{"compound": "Sn3Ge8C", "space_group": "P3m1", "method": "DFT-LDA", "remark": "without LO-TO splitting", "top zone-centre optical mode [cm^-1]": 611}